Simulation summary

Within HSE06 hybrid DFT, a neutral gallium-on-magnesium antisite (12-fold site) in ordered Mg0.75Zn0.25Ga [No. 2] (32-atom supercell) is found to have a density of states within about 0.4 eV of the Fermi energy of 0.302 states/eV per atom. A neutral aluminum-on-indium antisite (site 2 of 2) in ordered In0.75Al0.25P0.5Sb0.5 [No. 38] (32-atom supercell, referenced to the pure elements) was studied in PET-OMat-S (machine-learned potential), where its defect formation energy equals -0.33 eV. Within GGA-PBEsol, a neutral gold monovacancy (14-fold site) in Au6CaGe2 [No. 123] (36-atom supercell) is found to have a density of states within about 0.4 eV of the Fermi energy of 0.330 states/eV per atom. CaMg5Sn6 [No. 12] was studied in MACE-MPA-0 (machine-learned potential) (remark: doubtful), where its lowest zone-center optical phonon frequency (negative if imaginary) equals 31.95 cm^-1. The neutral boron interstitial in CaGaIn6 [No. 123] (32-atom supercell, referenced to the pure elements) was studied in DFT-LDA (remark: doubtful: it includes the strain energy of another functional's geometry), where its defect formation energy equals 1.70 eV. Cs4Se2TeS3 [P1] was studied in MACE-MPA-0 (machine-learned potential), where its formation enthalpy equals -0.81 eV atom⁻¹. Within HSE06 hybrid DFT, SRO [No. 20] is found to have a density of states within about 0.4 eV of the Fermi energy of 0.364 states/eV per atom. Al5IrRh4 [No. 123] was studied in SevenNet-l3i5 (machine-learned potential), where its formation enthalpy equals -1.08 eV atom⁻¹.